Computed values

## CsMnCl4 [P4/mbm]
r2SCAN+U results
magnetization M: 0.0 μB per atom

## CoF3 [Imma]
r2SCAN+rVV10 results
density ρ: 3.17 g/cm3
formation energy with respect to competing phases: 48 meV/atom
cohesive energy: 4.05 eV/atom
experimental value: CoF3 (R-3c): cohesive energy = 3.77 eV per atom (heats of formation); CoF3 (hexagonal, R-3c): density = 3.88 g/cm³